Calculated properties

crystal; space group; case; theory; remark; result
titanium(IV) telluride; #186; -; PBEsol+DMFT; -; "max. long-lived d moment (PM state) 0.111 μ_B; largest instantaneous d-electron local moment 1.538 μ_B; m*/m_band 1.159"
BaB2HfO6; R-3; -; DFT (r2SCAN); -; "a-axis lattice constant 5.161 Å; cell length c 16.82 Å; crystal density 5.565 g/cm^3; mean distance to the closest neighbouring atom 1.585 Å"
Cs2RbAgF6; #225; -; SevenNet-0 (machine-learned potential); doubtful: the cell is unstable against strain in DFT; "longitudinal sound velocity v_l (polycrystalline) 2.906 km/s; isotropic aggregate V_S 1.301 km/s; Θ_D (elastic) 155.4 K"
LiCoCl3; #36; spins alternating (001) planes; rev-vdW-DF2; -; calculated direct gap E_g,dir 0.459 eV
AgCd6Sn; #123; -; PET-MAD-S 1.6 (machine-learned potential); -; ΔH_f 0.03 eV per atom
COTe; #160; -; HSE06+D3(BJ); -; bulk modulus 7 GPa
C6H12N4O8Sn; #2; -; MS1; doubtful: it includes the strain energy of another functional's geometry; ΔH_f -0.29 eV per atom
NbWCoCu; Pmm2; -; hybrid DFT (HSE06); -; "density of states N(E) averaged over approximately E_F ± 0.2 eV 0.481 states/eV per atom; avg. Fermi velocity v_F 5.049 10⁵ m/s"
HfZrW4; #216; on the lattice of HfZrCo4; hybrid DFT (HSE06); -; density of states N(E) averaged over approximately E_F ± 0.2 eV 0.293 states/eV per atom
Ag3NO4; P-43m; -; DFT (r2SCAN); -; "crystal density 6.413 g/cm^3; mean distance to the closest neighbouring atom 1.742 Å; a-axis lattice constant 4.703 Å; mean distance between the nitrogen site and the 4 closest atoms 1.386 Å"
CdAl4Sb4Te; R3m; -; PET-OMAD-S (machine-learned potential); -; lowest optical phonon frequency at Γ (imaginary shown as negative) 30.38 1/cm
Hf2CrMn; #225; -; PBEsol+DMFT; -; "max. long-lived d moment (PM state) 2.119 μ_B; largest instantaneous d-electron local moment 2.739 μ_B"
Cs2InBiBr6; #225; +2% biaxial strain in the (001) plane; hybrid DFT (HSE06); -; average volume per atom 43.7 Å³/atom
VCu3; #225; -; hybrid DFT (HSE06); -; ΔH_f 0.26 eV per atom
TaMoCo6; P-6m2; -; LAK; doubtful: it includes the strain energy of another functional's geometry; ΔH_f 0.32 eV per atom
InAlB2As4; I-42m; -; MACE-MPA-0 (machine-learned potential); -; "Voigt–Reuss–Hill shear modulus 30.35 GPa; VRH Young's modulus 80.33 GPa; C11 95.60 GPa; C12 56.00 GPa; C13 65.59 GPa; C33 128.5 GPa"
ScPdGa; #187; -; DFT-PBEsol; -; ΔH_f -0.83 eV per atom
Ta4C3P; #166; -; optPBE-vdW; -; average volume per atom 12.6 Å³/atom
Hf2RhAu3; #99; -; PBEsol+DMFT; -; "max. long-lived d moment (PM state) 0.087 μ_B; largest instantaneous d-electron local moment 1.189 μ_B; m*/m_band 1.046"
BaSr3Zr4O12; #111; -; DFT-PBEsol; -; conduction-band effective mass 0.68 m0
Ti2TaIr; #131; -; hybrid DFT (HSE06); doubtful: it includes the strain energy of another functional's geometry; energy difference ΔE with respect to the Ama2 phase 3.48 meV atom⁻¹
Ta2VMo5; I4/mmm; -; DFT (r2SCAN); -; "crystal density 11.70 g/cm^3; mean distance to the closest neighbouring atom 2.723 Å; a-axis lattice constant 4.475 Å; cell length c 12.66 Å; mean distance between the vanadium site and the 8 closest atoms 2.711 Å"
BiGaCl6; #148; -; PET-OMat-S+D3(BJ) (machine-learned potential); -; bulk modulus 31 GPa
CsNa2AsSe4; #121; -; PET-OMat-S (machine-learned potential); -; lowest optical phonon frequency at Γ (imaginary shown as negative) 35.37 1/cm